Simulation summary

amorphous SiO2 with 4.1 OH per nm², tetrakis(dimethylamido)hafnium adsorbed on a full inhibitor layer of methanesulfonic acid (bound by MeSO3H + OH* → CH3SO3* + H2O; 3.4 per nm²), 1.45 nm² cell by ωB97M-V//r2SCAN+rVV10 (remark: not checked against measurements; one patch of a glass that a learned potential made; the adsorbed precursor has a lower state, perhaps behind a barrier; the slab has a lower form) → energy of molecular adsorption, with negative values meaning bound -1.00 eV
W (110), bare, H2O adsorbed on a full inhibitor layer of butanethiol (bound by BuSH → C4H9* + S* + ½ H2; 2.7 per nm²), 1.48 nm² periodic slab model by RPBE//r2SCAN+rVV10 (remark: r2SCAN+rVV10 missed its lab check on layers' densities and losses; includes a rearrangement of the surface) → energy of molecular adsorption, with negative values meaning bound -0.09 eV
β-Si3N4(0001) with 6.0 OH and 6.0 NH per nm², carrying the product of O-H* + MoOF4 → O-MoOF3* + HF, H2 adsorbed, 1.50 nm² periodic slab model by optB88-vdW//r2SCAN+rVV10 (remark: not checked against measurements; the precursor's own reaction is doubtful; the slab has a lower form) → energy of molecular adsorption, with negative values meaning bound -0.12 eV
amorphous HfO₂ film surface with an areal OH density of 6.7/nm², tetrakis(ethylmethylamido)hafnium adsorbed on a full inhibitor layer of aniline (bound by aniline + OH* → C6H6N* + H2O; 4.2 per nm²), less one molecule per cell,, 1.19 nm² periodic slab model by ωB97M-V//r2SCAN+rVV10 (remark: not checked against measurements; crowded by its periodic images; one patch of a glass that a learned potential made) → energy of molecular adsorption, with negative values meaning bound -1.17 eV
amorphous TiO₂ film surface with an areal OH density of 4.1/nm², HfCl4 adsorbed on a full inhibitor layer of bis(dimethylamino)dimethylsilane (bound by SiMe2(NMe2)2 + H* → SiC4H12N* + C2H7N; 2.0 per nm²), less one molecule per cell,, 1.46 nm² periodic slab model by r2SCAN+rVV10 (remark: not checked against measurements; includes a rearrangement of the surface; one patch of a glass that a learned potential made) → energy of molecular adsorption, with negative values meaning bound -1.71 eV
Cu (111), bare, bis(ethylcyclopentadienyl)ruthenium adsorbed on a full inhibitor layer of benzenethiol (bound by PhSH → C6H5S* + ½ H2; 5.4 per nm²), 1.48 nm² periodic slab model by r2SCAN+rVV10 (remark: not checked against measurements) → energy of molecular adsorption, with negative values meaning bound -0.61 eV
Ru (0001), bare, bis(ethylcyclopentadienyl)ruthenium adsorbed on a full inhibitor layer of methanethiol (bound by MeSH → CH3S* + ½ H2; 6.3 per nm²), 1.57 nm² periodic slab model by rev-vdW-DF2//r2SCAN+rVV10 (remark: not checked against measurements) → energy of molecular adsorption, with negative values meaning bound -0.48 eV
bare TiN(100) surface, bis(cyclopentadienyl)dimethylhafnium adsorbed, 1.16 nm² periodic slab model by rev-vdW-DF2//r2SCAN+rVV10 (remark: not checked against measurements) → energy of molecular adsorption, with negative values meaning bound -0.80 eV